Calculated properties

According to r2SCAN+rVV10, the reaction In-O + H2O → In-OH + H-O of one molecule with one In-O bond in glassy In2O3 (transition structure for attack on a 2.02 Å bond picked for a low-energy TS, target In 6-fold coordinated by O, leaving O 3-fold by In at 98° and 138° to the bond) (remark: a learned potential made the glass; other bonds change too; the attacked bond doesn't fully break) has a Bader charge on the attacked In atom of 1.93 e, a Bader charge of the leaving oxygen of -1.34 e, an AIM charge on the oxygen atom from the reactant molecule of -1.28 e and a QTAIM charge of the transferred H atom of 0.65 e.